Computed values

crystal & symmetry & system & experimental value & method & remark & result \\
\hline
TiMnSb & Pnma & - & - & DFT-r2SCAN & - & Curie temperature 759 K; mean field temperature 1130 K; Curie Weiss temperature 1130 K; magnon bandwidth 434 meV \\
CrAg$_2$CsCl$_8$ & P$\bar{1}$ & - & - & r²SCAN+U+rVV10 shifted to the HSE06 gap & - & direct absorption at 589 nm 7.8 per μm \\
zinc oxide & P3m1 & - & ZnO (phase not stated): band gap 3.35 eV (bulk literature value) & GW (G0W0@r²SCAN) & - & computed band gap 3.0 eV \\
Mg$_5$Ga$_2$ in contact with BeTe(110) & - & - & - & DFT-r2SCAN & - & interface energy -0.11 J/m² \\
U$_3$Rb$_4$S$_{10}$ & Cmmm & - & - & r²SCAN+rVV10 & - & magnetic moment 0.1 μB per atom \\
Au$_2$YGe & Cmcm & - & - & DFT-r2SCAN & - & field gradient Vzz (Au) 10.5 ×10²¹ V/m²; field gradient's asymmetry (Au) 0.92; quadrupole coupling size (Au) 139 MHz; highest NQR line (Au) 78.8 MHz \\
ReSrBa$_2$O$_6$ & R$\bar{3}$ & - & - & r²SCAN shifted to the HSE06 gap & - & refractive index at 589 nm 0.24 \\
Au$_2$MgSr$_8$ & C2/m & - & - & DFT-r2SCAN & - & field gradient Vzz (Au) -6.74 ×10²¹ V/m²; field gradient's asymmetry (Au) 0.46 \\
ThCr2B6 & Immm & - & - & HSE06 with spin–orbit coupling & - & undoped Seebeck coefficient (a, 300 K) 6 μV/K; undoped Seebeck coefficient (a, 600 K) 14 μV/K; undoped Seebeck coefficient (a, 900 K) 18 μV/K; undoped Seebeck coefficient (b, 300 K) 5 μV/K; undoped Seebeck coefficient (b, 600 K) 13 μV/K; undoped Seebeck coefficient (b, 900 K) 19 μV/K \\
Ruddlesden-Popper Al$_2$La$_2$SrO$_7$ & I4/mmm & vanadium replacing Al & - & r²SCAN with HSE06 band edges & - & zero phonon line (electron capture at charge +2) 2.20 eV; relaxation energy (electron capture at charge +2) 0.98 eV; mean phonon energy (electron capture at charge +2) 79 meV; lower bound on the Huang Rhys factor (electron capture at charge +2) 12.3; classical barrier to nonradiative capture (electron capture at charge +2) 0.39 eV; emission peak if radiative (electron capture at charge +2) 1.23 eV \\
ZnBa$_2$ & Cmc2$_1$ & - & - & DFT-r2SCAN & - & nearest neighbours (Ba–Zn) 3.43 Å \\
Pt$_2$IrSc$_5$ & Pbam & - & - & DFT-r2SCAN & - & field gradient Vzz (Ir) -40.2 ×10²¹ V/m²; field gradient's asymmetry (Ir) 0.41; quadrupole coupling size (Ir) 792 MHz; highest NQR line (Ir) 407 MHz; field gradient Vzz (Pt) -26.7 ×10²¹ V/m²; field gradient's asymmetry (Pt) 0.95 \\
Bi$_2$NdO$_4$Br & P4/mmm & Bi-on-Nd antisite defect, growth conditions giving the lowest defect formation energy & - & r²SCAN with HSE06 band edges & - & formation energy with Fermi level in mid gap 0.02 eV \\
Zn$_4$FeZr & F$\bar{4}$3m & - & - & r²SCAN with spin–orbit coupling & - & orbital moments (spins along [1 −1 1], Zr) -0.023 μB; orbital moments (spins along [1 −1 1], Fe) 0.056 μB; orbital moments (spins along [110], Fe) 0.056 μB \\
OsYGeSi & P2$_1$/m & Mössbauer signal from 189Os nuclei & - & DFT-r2SCAN & - & isomer shift against a source of ¹⁸⁹Ir (Os) -0.03 mm/s; quadrupole coupling (Os) -9.40 mm/s; field gradient Vzz (Os) -13.2 ×10²¹ V/m²; field gradient's asymmetry (Os) 0.32 \\
Ca$_5$Si$_2$Bi & I4/mcm & - & - & DFT-r2SCAN & - & electrons per atom (filled shells, Si 3p) 4.1; band centre from the valence band top (filled shells, Si 3p) -1.99 eV; electrons per atom (filled shells, Bi 6s) 1.8; band centre from the valence band top (filled shells, Bi 6s) -11.07 eV; electrons per atom (filled shells, Bi 6p) 4.9; band centre from the valence band top (filled shells, Bi 6p) -2.56 eV \\
Heusler compound CrRu$_2$Si & - & - & - & r²SCAN with spin–orbit coupling & - & magnetic anisotropy constant 0.049 MJ/m³; magnetic anisotropy energy 0.015 meV per magnetic atom \\
monoclinic zirconia & - & N replacing O complexed with Sr replacing Zr & - & DFT-HSE06 & N_O–Sr_Zr(+5) may not be converged; the host may rearrange around Sr_Zr(0) & binding energy (positive if they attract) (N_O(+5) + Sr_Zr(0) → N_O–Sr_Zr(+5)) 1.14 eV \\
promethium oxide & P$\bar{3}$m1 & - & - & DFT-r2SCAN & - & hole polaron mass 3.4 m_e \\
CdHgO$_2$ & C2/m & Cd self-interstitial & - & r²SCAN with HSE06 band edges & further charges may be stable; The perfect crystal gains by a distortion that a defect or a carrier set off in the larger supercell, so it is probably unstable at 0 K, and these numbers are for the undistorted form & zero phonon line (hole capture at charge +1) 1.24 eV; emission peak if radiative (hole capture at charge +1) 0.95 eV \\
amorphous Al0.8Si0.2N1.07 on monolayer WSe2 & - & - & - & r²SCAN with hybrid band edges & a learned potential made the glass; this method failed its lab check & electron barrier 1.448 eV \\
trivanadium heptoxide & P2$_1$ & - & - & r²SCAN+U shifted to the HSE06 gap & - & birefringence at 589 nm 0.398 \\
AuAgCuMg & P4/nmm & - & - & DFT-r2SCAN & - & quadrupole coupling size (Au) 135 MHz; highest NQR line (Au) 67.5 MHz \\
Sn$_3$TiO$_8$ & Immm & neutral Ti vacancy, titanium chemical potential at its upper limit & - & DFT-r2SCAN & - & unrelaxed formation energy 17.75 eV; change of net moment 2 μB \\
Au$_2$CsF$_7$ & C2/c & - & - & DFT-r2SCAN & - & field gradient Vzz (Au) -24.8 ×10²¹ V/m²; field gradient's asymmetry (Au) 0.70 \\
tetragonal TlInSe$_2$(110) contacted by cubic NdB$_6$(111) & - & - & - & r²SCAN+rVV10 with HSE06 band edges & this method failed a lab check: a barrier's change between two metals on one substrate; 4f levels left out & electron barrier 0.17 eV \\
Al$_2$CuFe & P4/mmm & - & - & r²SCAN with spin–orbit coupling & - & orbital moments (spins along c, Fe) 0.032 μB; orbital moments (spins along a, Fe) 0.035 μB \\
K2Cu2NpTe4 & C2/m & - & - & r²SCAN+rVV10 shifted to the HSE06 gap & - & onset of direct absorption at 10 per μm 1.65 eV; direct absorption at 589 nm 15 per μm; efficiency of an ideal solar cell 0.5 μm thick by direct absorption 14.7 % \\
IrGa2Sn & Cmcm & 193Ir Mössbauer spectrum & - & DFT-r2SCAN & - & quadrupole splitting (Ir) 2.01 mm/s; field gradient Vzz (Ir) 11.9 ×10²¹ V/m²; field gradient's asymmetry (Ir) 0.78 \\
amorphous TiO2 & - & interstitial B & - & DFT-HSE06 & this method failed its lab check; a learned potential made the glass; the carrier often lies away from the defect & standard deviation over sites of the transition level above valence band (+3/+2) 0.16 eV; standard deviation over sites of the transition level above valence band (+2/+1) 0.14 eV; standard deviation over sites of the transition level above valence band (+3/+1) 0.12 eV \\
AgSrBa & I4mm & - & - & DFT-r2SCAN & - & quadrupole coupling size (Sr) 8.03 MHz; highest NQR line (Sr) 1.34 MHz; field gradient Vzz (Ag) 2.02 ×10²¹ V/m²; field gradient's asymmetry (Ag) 0.00 \\
CePt2 & Fd-3m & - & - & DFT-HSE06 & in its own antiferromagnetic order & magnetic moment 0.0 μB per atom \\